Calculated properties

Q: What does ωB97M-V//ωB97X-D3(BJ) give for the gas-phase dissociative ionization e⁻ + GaFCl2 → GaFCl + Cl⁺ + 2 e⁻ (remark: not checked against measurements)?
A: The thermochemical onset at 0 K is 17.09 eV.

Q: What does CCSD(T)//ωB97X-D3(BJ) give for Cu⁻ formation from gaseous Cu(CO) by electron attachment with loss of neutral CO (remark: not checked against measurements)?
A: The thermochemical onset at 0 K is -0.81 eV.

Task: estimate the CCSD(T)//ωB97X-D3(BJ) result for the gas-phase dissociative ionization e⁻ + AlMe(iBu) → Al(iBu)⁺ + CH3 + 2 e⁻ (remark: not checked against measurements).
Answer: thermochemical onset at 0 K 9.20 eV

Q: What does CCSD(T)//ωB97X-D3(BJ) give for the gas-phase dissociative electron attachment e⁻ + FeH(CO)2 → FeH(CO)⁻ + CO (remark: not checked against measurements; a ground state's spin is unsure)?
A: The thermochemical onset at 0 K is -0.43 eV.

Task: estimate the B2GP-PLYP-D3(BJ)//ωB97X-D3(BJ) result for the loss of Cl⁻ from MoF4Cl on gas-phase electron attachment to leave neutral MoF4 (remark: not checked against measurements).
Answer: thermochemical onset at 0 K -0.83 eV

Task: estimate the ωB97M-V//ωB97X-D3(BJ) result for neutral loss of NH2 on electron ionization of gaseous WCl4(NH2) (products: WCl4⁺ + NH2 + 2 e⁻) (remark: not checked against measurements).
Answer: thermochemical onset at 0 K 11.30 eV

Q: What does B2GP-PLYP-D3(BJ)//ωB97X-D3(BJ) give for the loss of Cl⁻ from RuHCl2 on gas-phase electron attachment to leave neutral RuHCl (remark: not checked against measurements; a ground state's spin is unsure)?
A: The thermochemical onset at 0 K is 0.33 eV.

Q: What does PBE0-D3(BJ)//ωB97X-D3(BJ) give for the EI fragmentation ReS + e⁻ → S⁺ + Re + 2e⁻ in the gas phase (remark: not checked against measurements; a ground state's spin is unsure)?
A: The thermochemical onset at 0 K is 14.51 eV.

Task: estimate the B2GP-PLYP-D3(BJ)//ωB97X-D3(BJ) result for the gas-phase dissociative electron attachment e⁻ + TeH(SH) → TeH + SH⁻ (remark: not checked against measurements).
Answer: thermochemical onset at 0 K -0.12 eV

Task: estimate the ωB97M-V//ωB97X-D3(BJ) result for the gas-phase EI fragmentation CHFClI + e⁻ → [CHFCl]⁺ + I + 2e⁻.
Answer: thermochemical onset at 0 K 10.34 eV

Task: estimate the r2SCAN-D4//ωB97X-D3(BJ) result for the gas-phase dissociative electron attachment e⁻ + Si(O)H2 → SiH2⁻ + O (remark: not checked against measurements).
Answer: thermochemical onset at 0 K 5.06 eV

Task: estimate the PBE0-D3(BJ)//ωB97X-D3(BJ) result for the gas-phase dissociative ionization e⁻ + Te2 → Te⁺ + Te + 2 e⁻ (parent molecule: ditellurium) (remark: not checked against measurements).
Answer: thermochemical onset at 0 K 11.56 eV

Q: What does r2SCAN-D4//ωB97X-D3(BJ) give for ion-pair production in the gas phase (e + Hf(O)H → HfO⁺ + H⁻ + e) (remark: not checked against measurements)?
A: The thermochemical onset at 0 K is 9.58 eV.

Task: estimate the B2GP-PLYP-D3(BJ)//ωB97X-D3(BJ) result for the gas-phase dissociative electron attachment e⁻ + ZrF(NMe2)2 → ZrF(NMe2)⁻ + NMe2 (remark: not checked against measurements).
Answer: thermochemical onset at 0 K 3.48 eV

Task: estimate the CCSD(T)//ωB97X-D3(BJ) result for the dissociation of gas-phase N2H2 on electron capture into neutral H and a loose fragment complex of overall formula N2H⁻ (parent molecule: diazene) (remark: not checked against measurements).
Answer: thermochemical onset at 0 K 1.49 eV

Q: What does CCSD(T)//ωB97X-D3(BJ) give for the gas-phase dissociative electron attachment e⁻ + SeCl(NMe2) → SeCl + NMe2⁻ (remark: not checked against measurements)?
A: The thermochemical onset at 0 K is 1.89 eV.